First-principles data

With r²SCAN+D3(BJ)-ATM, we obtain for MgGe2O5 (Cmcm) a mean electronic relative permittivity of 3.507 and a long-wavelength refractive index (mean over directions) of 1.873. Calculations on low-pressure magnesium boron nitride (-1.5% (0001) biaxial strain) with DFT-HSE06 yield a strain normal to the (0001) plane of 0.723 %. With MACE-MPA-0 (machine-learned potential), we obtain for Hf2InC MAX phase (P63/mmc) a volume of 17.7 Å³/atom. With PBEsol+SOC, we obtain for hexagonal Eu₂PdCuP₂ (P6̄m2) (with the lattice vectors of Ca₂PdCuP₂) a magnetic moment of 2.24 μB/atom.